Calculations on the reaction Mg-O-H* + SiMe3(NMe2) → Mg-O-SiMe3* + HNMe2 (next cycle's ligand exchange; following O-H* + MgCp2 → O-Mg(C5H5)* + CpH and then O-Mg(C5H5)* + H2O → O-Mg(OH)* + CpH; the grafted Mg is bonded to two O and one OH of the surface) on SiO₂(101) (α-cristobalite, 4.9 single silanols/nm²) (in-plane supercell area of 1.63 nm²) with r²SCAN+rVV10 (remark: other bonds change too; the reference surface relaxed to a lower form; the starting fragment isn't quite the equation's) yield a zero-point correction to the reaction energy (from the separated reactants to the separated products) of 0.04 eV. Calculations on the aqueous cleavage of the Si-H bond of Si(SiH3)3-H (a cluster model of silicon) by OH⁻ (no further explicit waters, etchant at 1 mol/L, associative path) with LC-ωPBE-D3(BJ)/SMD//B3LYP-D4 (remark: this method missed its lab check; the change with temperature is unreliable; with so few waters the barrier may be far off) yield a log10 of the Eyring rate per bond in s⁻¹ (80 °C, 1 mol/L of etchant) of 6.6. Calculations on the reaction O-H* + InI3 → O-InI2* + HI (first ligand exchange) on hydroxylated bixbyite In₂O₃(111), OH_br density = 3.4 nm⁻² (br = bridging) (A = 1.78 nm² per surface cell) with RPBE//r²SCAN+rVV10 (remark: r2SCAN+rVV10 missed its lab check on barriers; a barrierless path may exist; a lower path may exist; no saddle was found) yield an activation barrier (from the adsorbed state) of 1.52 eV. Calculations on Mg on Al's site next to a vacancy of Al in wurtzite AlN (P63mc) (net spin 3 μB at charge -1 and 2 μB at charge -2) with HSE06 + one-dimensional multiphonon theory (remark: the spin is unsure; the pair isn't bound at some charges; from an extrapolated curve; other routes probably dominate; such values missed their lab check badly, and real capture can be far faster) yield a direct multiphonon capture cross-section at 300 K (hole capture at charge -2) of 2.6e-22 cm², a direct multiphonon capture cross-section at 150 K (hole capture at charge -2) of 2.7e-22 cm², a direct multiphonon capture cross-section at 450 K (hole capture at charge -2) of 5.4e-22 cm², a direct multiphonon capture coefficient at 300 K (hole capture at charge -2) of 2.4e-15 cm³/s and an activation energy of the capture cross-section near 300 K (hole capture at charge -2) of 0.03 eV. Calculations on the fluorine–titanium complex (F_{O}–Ti_{Zr}) in monoclinic zirconium(IV) oxide (charge -1, spin 1, on the O site with 3 Zr at a mean 2.09 Å, about C1 symmetry, nucleus: F with 2 Zr at 2.15 to 2.26 Å and 1 Ti at 2.20 Å, part of the defect, 2.2 Å from the atom with the most spin) with PBEsol on HSE06 geometries (remark: in a test radical the isotropic part was over 25% off the all-electron value) yield an isotropic ¹⁹F hyperfine coupling a of 12.5 MHz and an axial ¹⁹F hyperfine coupling b (A∥ = a + 2b) of -3.33 MHz. With transition-state theory on r²SCAN+rVV10, we obtain for a single Mg adatom at an A-type step on Mg(0001) (remark: this method missed its lab check on barriers) a rate per path of hopping along the step's foot (25 °C) of 2.4e+08 s⁻¹, a rate per path of hopping along the step's foot (100 °C) of 1.7e+09 s⁻¹, a rate per path of hopping along the step's foot (250 °C) of 1.5e+10 s⁻¹ and a rate per path of hopping along the step's foot (400 °C) of 5.1e+10 s⁻¹. With r²SCAN+rVV10, we obtain for the band of the torsion of CH3 bonded to Si (mixed with the motion of the slab's own bonds; the higher in wavenumber of 2 such; one mode per cell) at the reacting site after the step SiMe3Cl → SiMe3* + Cl* on Al₂O₃(0001) (α phase, bare surface) (in-plane cell area of 1.4 nm²) (remark: not checked against measurements; other bonds also changed, which the equation doesn't show; the product may have lower forms; less sure, as it couples to atoms that were held) an infrared intensity (per cell, field normal to the surface) of 16 km/mol. Calculations on the reaction GeH3CH3(g) → GeH2CH3* + H* (dissociative adsorption; GeH2CH3 goes to the Si rest atom and H to the Si adatom) at an adatom and the nearest rest atom (bare Si and bare Si) on bare Si(111)-(2×2) surface with adatoms (A = 1.54 nm² per surface cell) with transition-state theory on HSE06-D3(BJ)//r²SCAN+rVV10 (remark: r2SCAN+rVV10 missed its lab check on barriers) yield a log10 of the rate constant of crossing the barrier in s⁻¹ (from the adsorbed state, 800 °C) of 8.4 and a log10 of the rate constant of crossing the barrier in s⁻¹ (from the adsorbed state, 1000 °C) of 8.9. Calculations on the aqueous conversion of [Ce(C3H5O3)(H2O)7]²⁺ (tricapped trigonal prismatic, doublet, ligand bound by 1 alcohol OH and 1 carboxyl O, protonated at coordinated alcohol O) to [Ce(C3H5O3)(H2O)7]²⁺ (square antiprismatic, doublet, ligand bound by 1 carboxyl O, protonated at alcohol O) (ligand, in any protonation state: L-lactate) with r²SCAN-D4/SMD//B3LYP-D4 with no outer waters (remark: not checked against measurements; Ce's f orbital was held fixed, which can move it by several kJ/mol) yield a standard Gibbs energy change at 25 °C of 6.1 kJ/mol. Calculations on the nitrogen–silicon complex (N_{O}–Si_{Hf}) in hafnon (hafnium(IV) silicate) (charge -2, spin 1/2, about C1 symmetry, nucleus: O with 2 Si at 1.64 to 1.77 Å and 1 Hf at 2.31 Å, 1.77 Å from the atom with the most spin) with HSE06 yield a principal ¹⁷O hyperfine value (smallest in size) of -77.2 MHz, a principal ¹⁷O hyperfine value (middle in size) of -77.2 MHz, a principal ¹⁷O hyperfine value (largest in size) of -99.4 MHz and a core-polarization part of the isotropic ¹⁷O hyperfine coupling of 4.44 MHz. With HSE06-D3//r²SCAN+rVV10, we obtain for SiMe2(NMe2)2 adsorbed on chlorinated monoclinic HfO2(-111), with 2.3 terminal Cl and 6.9 bridging Cl per nm² (not dissociated, surface concentration 0.76E14 cm-2) (remark: not checked against measurements) an adsorption energy (negative if bound) of -0.65 eV. With transition-state theory on r²SCAN+rVV10, we obtain for the reaction W-O + NH3 → W-NH2 + H-O of one molecule with one W-O bond in WO₃ in non-crystalline form (representative 1.69 Å W–O bond, attacked W with 6 O neighbours, leaving O with 1 W neighbours) (remark: not checked against measurements; a learned potential made the glass; other bonds change too; its cells are open ones, with large voids; may be several orders of magnitude too high; the search is unsure in glasses with a metal; includes the molecule's move from another atom, where it may react more easily; the attacked bond doesn't fully break; no tunnelling or back reaction) a log10 of the rate constant in s⁻¹ (once the molecule is beside the bond, 25 °C) of -22.3.